Simulation summary

Compound  Symmetry  System  Theory  Remark  Result
Y$_{4}$Hf$_{3}$  I4/mmm, tetragonal  +2% (001) biaxial strain  HSE06  doubtful: the average over energy may be far from the value at the Fermi level itself, and can even change the other way  D(E) averaged from about 0.2 eV below to about 0.2 eV above E$_{F}$ 1.132 states/eV per atom
SrPbCu$_{4}$O$_{6}$  C2/m, monoclinic  [100] axis strained uniaxially by -4.5%  HSE06  -  calculated bandgap energy 0.00 eV
SnPtS$_{4}$  P3m1, trigonal  (0001)-plane biaxial strain: -3%, cell clamped out of plane  r2SCAN+rVV10  -  calculated bandgap energy 1.26 eV
CsRb$_{3}$Zn$_{2}$Sn$_{2}$  Pm, monoclinic  -  PBEsol  doubtful  directionally averaged hole effective mass (harmonic mean) 1.337 m₀